padmaite (PdBiSe) | DFT (PBEsol) | density of states N(E) averaged over approximately EF ± 0.4 eV 0.412 states/eV per atom
Mo-Sn compound MoSn4 [I-42m] | DFT (PBEsol) | density of states N(E) averaged over approximately EF ± 0.4 eV 0.592 states/eV per atom
Re-Fe-Ni-Pd compound Re3Fe7Ni2Pd2 [P4mm] | hybrid DFT (HSE06) | density of states N(E) averaged over approximately EF ± 0.4 eV 0.441 states/eV per atom | spin polarization P close to the Fermi level -40.53 % | maximum spin magnetic moment on a single atom 3.325 Bohr magnetons
Ta-Cu-Al compound TaCu6Al5 [Cmmm] | DFT (r2SCAN) | density of states N(E) averaged over approximately EF ± 0.4 eV 0.363 states/eV per atom
Fe-Cu-Pd-Ru compound Fe6Cu3PdRu2 [P4/mmm] | DFT (r2SCAN) | density of states N(E) averaged over approximately EF ± 0.4 eV 0.778 states/eV per atom | spin polarization P close to the Fermi level -34.68 % | maximum spin magnetic moment on a single atom 3.143 Bohr magnetons
Sn4Zn4Te3Se5 [Cm] | r2SCAN+rVV10 | density of states N(E) averaged over approximately EF ± 0.4 eV 0.099 states/eV per atom
FeCo9Zn2 [P4/mmm] | DFT (PBEsol) | density of states N(E) averaged over approximately EF ± 0.4 eV 1.317 states/eV per atom | spin polarization P close to the Fermi level -61.44 % | maximum spin magnetic moment on a single atom 2.324 Bohr magnetons
tantalum tungsten selenide (TaW3Se8) [P-6m2], (0001) plane strained biaxially by -0.8% | rev-vdW-DF2 | density of states N(E) averaged over approximately EF ± 0.4 eV 0.238 states/eV per atom | E(ε) − E(0) 1.877 meV/atom | ⟨σ∥⟩ (tension positive) -1.736 GPa
CoAuCuBi3 [P-3m1], -2.4% biaxial strain in the (11-20) plane, other dimensions held | BLYP | density of states N(E) averaged over approximately EF ± 0.4 eV 0.650 states/eV per atom
Pt4CoCuAl6 [I4/mmm], +1% biaxial strain in the (001) plane | DFT (r2SCAN) | density of states N(E) averaged over approximately EF ± 0.4 eV 0.341 states/eV per atom | E(ε) − E(0) 1.191 meV/atom | ⟨σ∥⟩ (tension positive) 1.585 GPa
MgMnRu2 [R-3m], +3% biaxial strain in the (0001) plane, other dimensions held | hybrid DFT (HSE06) | density of states N(E) averaged over approximately EF ± 0.4 eV 0.625 states/eV per atom | spin polarization P close to the Fermi level -30.46 % | maximum spin magnetic moment on a single atom 3.934 Bohr magnetons
C10H6Cl2AuI4N2 [P-1] | rVV10 | density of states N(E) averaged over approximately EF ± 0.4 eV 0.113 states/eV per atom
ordered NbSnS3.5Se0.5 [P3m1], at a pressure of 1 GPa | r2SCAN+rVV10 | density of states N(E) averaged over approximately EF ± 0.4 eV 0.339 states/eV per atom
FeRhO4 [I41md] | DFT (PBEsol) | density of states N(E) averaged over approximately EF ± 0.4 eV 0.559 states/eV per atom | maximum spin magnetic moment on a single atom 1.286 Bohr magnetons
Sr-Ag-Hg-Bi compound Sr2AgHgBi2 [P3m1], (0001) plane strained biaxially by +1.5% | DFT (r2SCAN) | density of states N(E) averaged over approximately EF ± 0.4 eV 0.241 states/eV per atom | E(ε) − E(0) 3.831 meV/atom | ⟨σ∥⟩ (tension positive) 1.235 GPa
Nb2WReS8 [Amm2] | rev-vdW-DF2 | density of states N(E) averaged over approximately EF ± 0.4 eV 0.356 states/eV per atom